First-principles data

Within HSE, BeGeAsP in Cc is found to have a calculated lowest direct bandgap of 1.73 eV and a calculated band gap including spin-orbit coupling of 1.33 eV.
Within HSE, AgC2S2O6F6 in P-1 is found to have a calculated lowest direct bandgap of 2.23 eV.